Calculated properties

r2SCAN+D3(BJ) gives Al1 B7 N8 (Imm2) a mean atomic volume of 9.7 Å³ per atom.